Simulation summary

Calculations on an O atom (bonded to 1 In, 1 Ga and 1 Zn; 3.73 Å from the defect) at an O vacancy (charge +2; the missing O was bonded to 1 Ga and 2 Zn; nearest metals Zn at 2.0 Å, Zn at 2.0 Å, Ga at 2.6 Å, Ga at 2.9 Å and In at 3.7 Å) in amorphous form of InGaZnO₄ with r2SCAN (remark: such values missed their lab check; a learned potential made the glass; includes a lasting rearrangement of the glass) yield a ¹⁷O NMR quadrupolar coupling parameter C_Q of 5.09 MHz and an asymmetry parameter η of the electric field gradient tensor of 0.06.
Calculations on an O atom (bonded to 1 In and 2 Ga; 2.83 Å from the defect) at an O vacancy holding one H (charge +1; as H on metal; the missing O was bonded to 1 In, 2 Ga and 1 Zn; nearest metals Ga at 1.8 Å, In at 2.0 Å, Ga at 2.5 Å, Zn at 2.6 Å and Ga at 3.7 Å) in a-In–Ga–Zn–O with cation ratio In:Ga:Zn = 1:2:1 with LAK on r2SCAN geometries (remark: such values missed their lab check; a learned potential made the glass) yield a ¹⁷O NMR quadrupolar coupling parameter C_Q of 4.54 MHz.
Calculations on an O atom (bonded to 4 Zn; 3.19 Å from the defect) at interstitial H (charge +1; as a hydroxyl; nearest metals Zn at 2.5 Å, Zn at 2.5 Å, Zn at 2.6 Å, Zn at 2.7 Å and Zn at 2.8 Å) in non-crystalline In-Zn oxide of metal composition In:Zn = 1:5 with HSE06 on r2SCAN geometries (remark: such values missed their lab check; a learned potential made the glass; includes a lasting rearrangement of the glass) yield a ¹⁷O NMR quadrupolar coupling parameter C_Q of 3.40 MHz.
Calculations on an O atom (bonded to 2 In and 1 Ga at 1.87 to 2.16 Å) in amorphous In-Ga-Zn oxide (In:Ga:Zn = 2:2:1) (defect-free, quenched sample 1) with HSE06 on r2SCAN geometries (remark: such values missed their lab check; a learned potential made the glass) yield a ¹⁷O NMR quadrupolar coupling parameter C_Q of 5.37 MHz.
With r2SCAN, we obtain for an O atom (bonded to 2 Ga at 1.77 to 1.78 Å) in non-crystalline Ga-Zn oxide of metal composition Ga:Zn = 5:1 (defect-free, quenched sample 1) (remark: such values missed their lab check; a learned potential made the glass) a ¹⁷O NMR quadrupolar coupling parameter C_Q of -4.88 MHz and an asymmetry parameter η of the electric field gradient tensor of 0.86.
Calculations on an O atom (bonded to 3 In and 1 Zn at 1.98 to 2.34 Å) in amorphous In-Zn oxide (In:Zn = 1:1) (defect-free, quenched sample 4) with LAK on r2SCAN geometries (remark: such values missed their lab check; a learned potential made the glass) yield a ¹⁷O NMR quadrupolar coupling parameter C_Q of 2.61 MHz.
Calculations on an O atom (bonded to 2 In and 1 Ga at 1.87 to 2.41 Å) in a-In–Ga–Zn–O with cation ratio In:Ga:Zn = 3:1:1 (defect-free, quenched sample 3) with r2SCAN with semicore states (remark: such values missed their lab check; a learned potential made the glass) yield a ¹⁷O NMR quadrupolar coupling parameter C_Q of 4.02 MHz.
With LAK on r2SCAN geometries, we obtain for an O atom (bonded to 3 In and 1 Zn at 2.07 to 2.22 Å) in a-In–Ga–Zn–O with cation ratio In:Ga:Zn = 5:1:3 (defect-free, quenched sample 4) (remark: such values missed their lab check; a learned potential made the glass) a ¹⁷O NMR quadrupolar coupling parameter C_Q of -2.28 MHz.
Calculations on an O atom (bonded to 1 In, 1 Ga and 2 Zn; 2.91 Å from the defect) at an O vacancy (charge 0; the missing O was bonded to 1 In, 1 Ga and 1 Zn; nearest metals Ga at 1.6 Å, Zn at 1.7 Å, In at 2.3 Å, In at 3.0 Å and Zn at 3.1 Å) in amorphous In-Ga-Zn oxide (In:Ga:Zn = 4:2:3) with r2SCAN (remark: such values missed their lab check; a learned potential made the glass) yield a ¹⁷O NMR quadrupolar coupling parameter C_Q of 1.29 MHz and an asymmetry parameter η of the electric field gradient tensor of 0.80.
Calculations on an O atom (bonded to 3 In and 1 Zn; 3.64 Å from the defect) at an O vacancy (charge 0; the missing O was bonded to 1 In, 2 Ga and 1 Zn; nearest metals Ga at 1.5 Å, In at 1.9 Å, Zn at 2.0 Å, Ga at 2.4 Å and In at 3.2 Å) in a-In–Ga–Zn–O with cation ratio In:Ga:Zn = 2:1:3 with HSE06 on r2SCAN geometries (remark: such values missed their lab check; a learned potential made the glass) yield a ¹⁷O NMR quadrupolar coupling parameter C_Q of 3.10 MHz.
With r2SCAN, we obtain for an O atom (bonded to 3 In and 1 Zn; 2.80 Å from the defect) at an O vacancy holding one H (charge +1; as H on metal; the missing O was bonded to 1 In and 2 Zn; nearest metals In at 1.8 Å, Zn at 2.1 Å, Zn at 2.7 Å, In at 3.6 Å and In at 3.6 Å) in non-crystalline In-Zn oxide of metal composition In:Zn = 5:1 (remark: such values missed their lab check; a learned potential made the glass) a ¹⁷O NMR quadrupolar coupling parameter C_Q of -1.84 MHz and an asymmetry parameter η of the electric field gradient tensor of 0.48.
With LAK on r2SCAN geometries, we obtain for an O atom (bonded to 3 In; 2.56 Å from the defect) at an O vacancy holding one H (charge -1; as H on metal; the missing O was bonded to 3 In; nearest metals In at 1.5 Å, In at 2.1 Å, In at 2.4 Å, Zn at 2.4 Å and In at 3.6 Å) in amorphous In-Zn oxide (In:Zn = 2:1) (remark: such values missed their lab check; a learned potential made the glass; it may ionize in a larger cell; metals trap two of the electrons, and in HSE06 such forms are almost never as stable as charge +1; includes a lasting rearrangement of the glass) a ¹⁷O NMR quadrupolar coupling parameter C_Q of 5.19 MHz.